Relaxed structures from a DFT study of Al(CH3)3Cl adsorbed on Al-terminated Ni2Al3(10-11)

They can include metastable forms and reference structures, such as a clean host or a free molecule. Learned potentials proposed many of the starting structures, and made any amorphous part.

A slab (Al61C3ClH9Ni30), relaxed in rev-vdW-DF2 with the first 50 atoms held:
104
Lattice="11.7163 0 0 -5.5533 10.3166 0 0 0 27.5" pbc="T T F"
Al 5.361 1.13 6
Al 1.908 3.193 6
Al -1.546 5.256 6
Al 6.716 7.32 6
Al 3.262 9.383 6
Al 2.685 0.572 6.108
Al 8.154 1.882 6.054
Al -0.769 2.635 6.108
Al 4.7 3.946 6.054
Al 7.493 4.698 6.108
Al 1.246 6.009 6.054
Al 4.039 6.762 6.108
Al -2.208 8.072 6.054
Al 0.585 8.825 6.108
Al 6.055 10.136 6.054
Ni 9.837 0.777 7.418
Ni 6.383 2.841 7.418
Ni 2.929 4.904 7.418
Ni -0.524 6.967 7.418
Ni -3.978 9.031 7.418
Ni 7.162 0.221 7.528
Ni 3.708 2.284 7.528
Ni 0.254 4.348 7.528
Ni -3.2 6.411 7.528
Ni 5.063 8.474 7.528
Al 2.598 0.427 8.839
Al -0.856 2.49 8.839
Al 7.407 4.553 8.839
Al 3.953 6.617 8.839
Al 0.499 8.68 8.839
Al 5.391 1.179 8.892
Al 8.184 1.932 8.946
Al 1.937 3.243 8.892
Al 4.73 3.995 8.946
Al -1.517 5.306 8.892
Al 1.276 6.059 8.946
Al 6.746 7.369 8.892
Al -2.178 8.122 8.946
Al 3.292 9.433 8.892
Al 6.085 10.185 8.946
Ni 7.074 0.074 10.257
Ni 3.62 2.138 10.257
Ni 0.166 4.201 10.257
Ni -3.287 6.264 10.257
Ni 4.975 8.328 10.257
Ni 0.945 1.582 10.366
Ni 9.207 3.645 10.366
Ni 5.753 5.708 10.366
Ni 2.299 7.771 10.366
Ni -1.155 9.835 10.366
Al 8.106 1.799 11.631
Al 4.65 3.863 11.632
Al 6.002 10.048 11.632
Al 2.617 0.435 11.687
Al -0.836 2.536 11.722
Al 1.983 3.293 11.718
Al 7.425 4.571 11.703
Al 3.948 6.627 11.682
Al 6.765 7.423 11.733
Al -2.251 7.982 11.703
Al 3.321 9.473 11.749
Al 5.417 1.23 11.755
Al -1.494 5.364 11.772
Al 1.164 5.918 11.75
Al 0.503 8.687 11.756
Ni 0.836 1.408 13.133
Ni 9.9 0.86 13.243
Ni 9.085 3.421 13.205
Ni 2.96 5.003 13.227
Ni 5.657 5.523 13.155
Ni 2.195 7.61 13.224
Ni -3.923 9.121 13.233
Ni -1.25 9.654 13.238
Ni 6.431 2.958 13.266
Ni -0.432 7.073 13.629
Al 2.708 0.71 14.406
Al 5.294 1.192 14.437
Al 7.931 1.512 14.377
Al 1.808 3.237 14.37
Al 4.499 3.714 14.396
Al 7.581 4.816 14.448
Al -1.462 5.122 14.415
Al 4.116 6.817 14.407
Al 6.694 7.311 14.399
Al 3.356 9.346 14.425
Al 5.949 9.908 14.421
Al -0.747 2.61 14.515
Al 0.713 9.027 14.536
Al -2.436 7.94 14.595
Al 1.369 5.902 14.809
Al -0.787 7.07 16.386
H -2.924 9.242 16.548
H 3.054 5.898 16.73
C 1.955 5.758 16.76
C -2.566 8.227 16.789
Cl 0.582 8.838 16.949
H 1.784 4.726 17.108
H -3.427 7.606 17.068
H 1.587 6.44 17.537
H -0.522 4.785 17.651
H -1.981 8.396 17.712
C -1.063 5.727 17.808
H -2.138 5.499 17.888
H -0.735 6.15 18.773

A slab (Al61C3ClH9Ni30), relaxed in rev-vdW-DF2 with the first 50 atoms held:
104
Lattice="11.7163 0 0 -5.5533 10.3166 0 0 0 27.5" pbc="T T F"
Al 5.361 1.13 6
Al 1.908 3.193 6
Al -1.546 5.256 6
Al 6.716 7.32 6
Al 3.262 9.383 6
Al 2.685 0.572 6.107
Al 8.154 1.882 6.054
Al -0.769 2.635 6.107
Al 4.7 3.946 6.054
Al 7.493 4.698 6.107
Al 1.246 6.009 6.054
Al 4.039 6.762 6.107
Al -2.208 8.072 6.054
Al 0.585 8.825 6.107
Al 6.055 10.136 6.054
Ni 9.837 0.777 7.418
Ni 6.383 2.841 7.418
Ni 2.929 4.904 7.418
Ni -0.524 6.967 7.418
Ni -3.978 9.031 7.418
Ni 7.162 0.221 7.528
Ni 3.708 2.284 7.528
Ni 0.254 4.348 7.528
Ni -3.2 6.411 7.528
Ni 5.063 8.474 7.528
Al 2.598 0.427 8.839
Al -0.856 2.49 8.839
Al 7.407 4.553 8.839
Al 3.953 6.617 8.839
Al 0.499 8.68 8.839
Al 5.391 1.179 8.892
Al 8.184 1.932 8.946
Al 1.937 3.243 8.892
Al 4.73 3.995 8.946
Al -1.517 5.306 8.892
Al 1.276 6.059 8.946
Al 6.746 7.369 8.892
Al -2.178 8.122 8.946
Al 3.292 9.433 8.892
Al 6.085 10.185 8.946
Ni 7.074 0.074 10.257
Ni 3.62 2.138 10.257
Ni 0.166 4.201 10.257
Ni -3.287 6.264 10.257
Ni 4.975 8.328 10.257
Ni 0.945 1.582 10.366
Ni 9.207 3.645 10.366
Ni 5.753 5.708 10.366
Ni 2.299 7.771 10.366
Ni -1.155 9.835 10.366
Al 8.102 1.804 11.646
Al -2.257 7.99 11.643
Al 6.004 10.049 11.634
Al 2.619 0.463 11.726
Al -0.839 2.52 11.717
Al 1.97 3.302 11.724
Al 4.638 3.843 11.709
Al 7.417 4.566 11.709
Al 1.194 5.91 11.687
Al 3.948 6.608 11.678
Al 0.502 8.69 11.703
Al 5.431 1.218 11.764
Al -1.496 5.357 11.767
Al 6.764 7.407 11.779
Al 3.317 9.47 11.771
Ni 0.826 1.386 13.168
Ni 9.112 3.459 13.198
Ni 5.663 5.54 13.183
Ni 2.185 7.61 13.187
Ni -1.277 9.658 13.191
Ni 9.871 0.872 13.273
Ni 6.393 2.965 13.314
Ni 3.005 4.993 13.291
Ni -0.42 7.034 13.315
Ni -3.918 9.108 13.278
Al 5.242 1.196 14.444
Al 7.944 1.62 14.411
Al 1.922 3.172 14.364
Al 7.588 4.792 14.449
Al 4.114 6.907 14.374
Al -2.345 7.767 14.408
Al 0.618 8.965 14.439
Al 5.878 9.849 14.403
Al 2.68 0.621 14.506
Al -0.712 2.668 14.484
Al -1.455 5.197 14.456
Al 6.733 7.297 14.489
Al 3.227 9.397 14.475
Al 1.215 5.825 14.612
Al 4.643 3.9 14.726
H 3.499 3.561 16.83
C 4.391 4.208 16.768
H 4.237 5.3 16.762
Cl 1.538 6.261 17.029
H 5.194 3.896 17.447
H 1.233 2.872 17.846
Al 2.807 4.851 18.355
C 1.723 3.272 18.749
H 4.31 6.798 19.121
H 2.325 2.46 19.187
H 0.925 3.515 19.47
C 3.771 5.98 19.623
H 4.51 5.396 20.194
H 3.083 6.437 20.352

A slab (Al61C3ClH9Ni30), relaxed in rev-vdW-DF2 with the first 50 atoms held:
104
Lattice="11.7163 0 0 -5.5533 10.3166 0 0 0 27.5" pbc="T T F"
Al 5.361 1.13 6
Al 1.908 3.193 6
Al -1.546 5.256 6
Al 6.716 7.32 6
Al 3.262 9.383 6
Al 2.685 0.572 6.108
Al 8.154 1.882 6.054
Al -0.769 2.635 6.108
Al 4.7 3.946 6.054
Al 7.493 4.698 6.108
Al 1.246 6.009 6.054
Al 4.039 6.762 6.108
Al -2.208 8.072 6.054
Al 0.585 8.825 6.108
Al 6.055 10.136 6.054
Ni 9.837 0.777 7.418
Ni 6.383 2.841 7.418
Ni 2.929 4.904 7.418
Ni -0.524 6.967 7.418
Ni -3.978 9.031 7.418
Ni 7.162 0.221 7.528
Ni 3.708 2.284 7.528
Ni 0.254 4.348 7.528
Ni -3.2 6.411 7.528
Ni 5.063 8.474 7.528
Al 2.598 0.427 8.839
Al -0.856 2.49 8.839
Al 7.407 4.553 8.839
Al 3.953 6.617 8.839
Al 0.499 8.68 8.839
Al 5.391 1.179 8.892
Al 8.184 1.932 8.946
Al 1.937 3.243 8.892
Al 4.73 3.995 8.946
Al -1.517 5.306 8.892
Al 1.276 6.059 8.946
Al 6.746 7.369 8.892
Al -2.178 8.122 8.946
Al 3.292 9.433 8.892
Al 6.085 10.185 8.946
Ni 7.074 0.074 10.257
Ni 3.62 2.138 10.257
Ni 0.166 4.201 10.257
Ni -3.287 6.264 10.257
Ni 4.975 8.328 10.257
Ni 0.945 1.582 10.366
Ni 9.207 3.645 10.366
Ni 5.753 5.708 10.366
Ni 2.299 7.771 10.366
Ni -1.155 9.835 10.366
Al 8.091 1.791 11.631
Al 4.655 3.87 11.641
Al 1.196 5.913 11.63
Al 2.589 0.409 11.724
Al -0.841 2.497 11.677
Al 7.415 4.588 11.715
Al -1.475 5.352 11.722
Al 3.966 6.62 11.696
Al -2.293 7.976 11.748
Al 0.496 8.689 11.676
Al 3.31 9.484 11.731
Al 6.008 10.042 11.699
Al 5.405 1.22 11.763
Al 1.97 3.276 11.778
Al 6.764 7.419 11.825
Ni 9.101 3.467 13.107
Ni 2.193 7.583 13.125
Ni 9.887 0.868 13.222
Ni 0.834 1.411 13.2
Ni -0.495 7.061 13.22
Ni -1.24 9.664 13.183
Ni 6.442 2.918 13.256
Ni 2.976 5.012 13.281
Ni 5.649 5.52 13.266
Ni -3.881 9.146 13.704
Al 2.863 0.844 14.381
Al 8.066 1.673 14.428
Al -0.765 2.753 14.403
Al 4.479 3.571 14.38
Al -1.64 5.291 14.377
Al 1.05 5.793 14.4
Al 4.102 6.913 14.419
Al 0.651 8.848 14.413
Al 3.211 9.378 14.392
Al 5.481 1.066 14.453
Al 1.815 3.255 14.479
Al 7.545 4.675 14.484
Al 6.806 7.211 14.588
Al 5.795 9.993 14.587
Al -2.073 7.961 14.811
Al -4.076 9.447 16.297
H 4.685 10.239 16.685
C 11.319 0.124 16.753
H -0.248 1.211 16.844
H -0.957 6.892 16.84
C -1.49 7.855 16.765
H -0.765 8.652 17.007
Cl 6.829 7.418 17.068
H 3.623 0.269 17.365
C 2.549 0.201 17.578
H 2.147 1.224 17.645
H -2.245 7.849 17.562
H 6.025 9.999 17.733
H -3.116 10.047 18.572

A slab (Al61C3ClH9Ni30), relaxed in rev-vdW-DF2 with the first 50 atoms held:
104
Lattice="11.7163 0 0 -5.5533 10.3166 0 0 0 27.5" pbc="T T F"
Al 5.361 1.13 6
Al 1.908 3.193 6
Al -1.546 5.256 6
Al 6.716 7.32 6
Al 3.262 9.383 6
Al 2.685 0.572 6.107
Al 8.154 1.882 6.054
Al -0.769 2.635 6.107
Al 4.7 3.946 6.054
Al 7.493 4.698 6.107
Al 1.246 6.009 6.054
Al 4.039 6.762 6.107
Al -2.208 8.072 6.054
Al 0.585 8.825 6.107
Al 6.055 10.136 6.054
Ni 9.837 0.777 7.418
Ni 6.383 2.841 7.418
Ni 2.929 4.904 7.418
Ni -0.524 6.967 7.418
Ni -3.978 9.031 7.418
Ni 7.162 0.221 7.528
Ni 3.708 2.284 7.528
Ni 0.254 4.348 7.528
Ni -3.2 6.411 7.528
Ni 5.063 8.474 7.528
Al 2.598 0.427 8.839
Al -0.856 2.49 8.839
Al 7.407 4.553 8.839
Al 3.953 6.617 8.839
Al 0.499 8.68 8.839
Al 5.391 1.179 8.892
Al 8.184 1.932 8.946
Al 1.937 3.243 8.892
Al 4.73 3.995 8.946
Al -1.517 5.306 8.892
Al 1.276 6.059 8.946
Al 6.746 7.369 8.892
Al -2.178 8.122 8.946
Al 3.292 9.433 8.892
Al 6.085 10.185 8.946
Ni 7.074 0.074 10.257
Ni 3.62 2.138 10.257
Ni 0.166 4.201 10.257
Ni -3.287 6.264 10.257
Ni 4.975 8.328 10.257
Ni 0.945 1.582 10.366
Ni 9.207 3.645 10.366
Ni 5.753 5.708 10.366
Ni 2.299 7.771 10.366
Ni -1.155 9.835 10.366
Al 8.102 1.797 11.634
Al 4.652 3.864 11.643
Al 6.011 10.053 11.646
Al 2.604 0.442 11.709
Al -0.837 2.519 11.718
Al 7.428 4.588 11.726
Al -1.48 5.362 11.726
Al 1.184 5.916 11.687
Al 3.961 6.624 11.703
Al -2.268 7.969 11.707
Al 0.493 8.67 11.677
Al 5.415 1.214 11.78
Al 1.973 3.286 11.766
Al 6.761 7.423 11.764
Al 3.313 9.473 11.771
Ni 0.826 1.41 13.199
Ni 9.091 3.447 13.168
Ni 5.656 5.516 13.194
Ni 2.213 7.595 13.184
Ni -1.26 9.675 13.18
Ni 9.904 0.852 13.273
Ni 6.422 2.93 13.279
Ni 2.937 5.029 13.316
Ni -0.482 7.075 13.29
Ni -3.874 9.099 13.314
Al 2.723 0.7 14.449
Al 7.985 1.59 14.402
Al 4.495 3.677 14.407
Al -1.569 5.256 14.367
Al 4.146 6.857 14.441
Al 6.83 7.247 14.444
Al 0.679 8.96 14.37
Al 5.924 9.827 14.412
Al 5.333 1.132 14.49
Al -0.769 2.699 14.487
Al 1.81 3.248 14.455
Al 7.541 4.717 14.506
Al 3.291 9.358 14.476
Al 1.1 5.902 14.615
Al -2.224 7.994 14.72
H -0.826 8.474 16.728
H -1.794 6.851 16.803
C -1.797 7.952 16.761
Cl 1.327 6.369 17.031
H -2.522 8.418 17.439
H -1.514 4.781 18.335
Al -0.403 7.105 18.39
H 0.745 9.391 18.694
C -1.287 5.521 19.12
C 0.282 8.652 19.367
H -2.236 5.777 19.618
H -0.65 5.019 19.865
H -0.519 9.166 19.922
H 1.047 8.353 20.101

A slab (Al61C3ClH9Ni30), relaxed in rev-vdW-DF2 with the first 50 atoms held:
104
Lattice="11.7163 0 0 -5.5533 10.3166 0 0 0 27.5" pbc="T T F"
Al 5.361 1.13 6
Al 1.908 3.193 6
Al -1.546 5.256 6
Al 6.716 7.32 6
Al 3.262 9.383 6
Al 2.685 0.572 6.108
Al 8.154 1.882 6.054
Al -0.769 2.635 6.108
Al 4.7 3.946 6.054
Al 7.493 4.698 6.108
Al 1.246 6.009 6.054
Al 4.039 6.762 6.108
Al -2.208 8.072 6.054
Al 0.585 8.825 6.108
Al 6.055 10.136 6.054
Ni 9.837 0.777 7.418
Ni 6.383 2.841 7.418
Ni 2.929 4.904 7.418
Ni -0.524 6.967 7.418
Ni -3.978 9.031 7.418
Ni 7.162 0.221 7.528
Ni 3.708 2.284 7.528
Ni 0.254 4.348 7.528
Ni -3.2 6.411 7.528
Ni 5.063 8.474 7.528
Al 2.598 0.427 8.839
Al -0.856 2.49 8.839
Al 7.407 4.553 8.839
Al 3.953 6.617 8.839
Al 0.499 8.68 8.839
Al 5.391 1.179 8.892
Al 8.184 1.932 8.946
Al 1.937 3.243 8.892
Al 4.73 3.995 8.946
Al -1.517 5.306 8.892
Al 1.276 6.059 8.946
Al 6.746 7.369 8.892
Al -2.178 8.122 8.946
Al 3.292 9.433 8.892
Al 6.085 10.185 8.946
Ni 7.074 0.074 10.257
Ni 3.62 2.138 10.257
Ni 0.166 4.201 10.257
Ni -3.287 6.264 10.257
Ni 4.975 8.328 10.257
Ni 0.945 1.582 10.366
Ni 9.207 3.645 10.366
Ni 5.753 5.708 10.366
Ni 2.299 7.771 10.366
Ni -1.155 9.835 10.366
Al 8.125 1.795 11.633
Al 4.63 3.87 11.643
Al 1.212 5.918 11.636
Al -2.272 8.015 11.627
Al 5.44 1.235 11.72
Al -0.841 2.498 11.712
Al 7.414 4.578 11.695
Al -1.49 5.372 11.728
Al 3.974 6.657 11.739
Al 0.513 8.699 11.698
Al 6.001 10.032 11.697
Al 2.628 0.484 11.779
Al 1.941 3.267 11.829
Al 6.78 7.411 11.753
Al 3.315 9.482 11.751
Ni 0.845 1.396 13.215
Ni 6.458 2.936 13.23
Ni 9.086 3.472 13.17
Ni 5.628 5.519 13.199
Ni -0.475 7.072 13.239
Ni 2.181 7.567 13.206
Ni -1.256 9.65 13.175
Ni 9.931 0.838 13.284
Ni 2.974 4.971 13.269
Ni -3.977 9.145 13.293
Al 5.36 1.132 14.37
Al 8.004 1.572 14.384
Al 4.54 3.642 14.417
Al 7.528 4.81 14.44
Al -1.582 5.278 14.393
Al 1.033 5.654 14.388
Al 6.576 7.387 14.415
Al -2.424 7.781 14.357
Al 0.66 8.923 14.435
Al 3.37 9.302 14.418
Al -0.785 2.73 14.485
Al 4.013 6.732 14.535
Al 1.921 3.107 14.585
Al 2.74 0.463 14.716
Al 6.025 10.109 14.749
H -1.816 9.425 16.59
C 3.164 0.052 16.687
Al 0.986 1.894 16.792
Cl -1.242 2.756 16.827
C 6.084 10.187 16.9
H 6.526 9.179 16.971
H 4.991 10.113 17.01
H 3.86 0.796 17.106
H -3.152 10.16 17.452
H 0.22 0.315 17.874
C 1.6 2.38 18.604
H 1.46 3.468 18.719
H 2.666 2.163 18.762
H 1.029 1.891 19.41
